monoclinic IGZO (P2/m), Au incorporated on the Ga sublattice, Ga and Zn ordered in rows, charge +1, spin 1/2, about Cs symmetry, nucleus: O with 1 Ga at 1.85 Å, 1 Au at 1.99 Å and 1 Zn at 2.04 Å, 3.42 Å from the atom with the most spin, mean of 2 alike / r2SCAN on HSE06 geometries (remark: the sign means little, as η is near 1) / ¹⁷O quadrupole coupling constant -7.17 MHz
hexagonal niobium disilicide (P6₂22), randomly located silicon vacancy defects (V_Si), 3.2 defects per 100 lattice sites, i.e. 5% of the Si sublattice / r2SCAN on PBEsol geometries / approximate Nb share of the projected DOS at the Fermi level 85 % / approximate Si share of the projected DOS at the Fermi level 15 %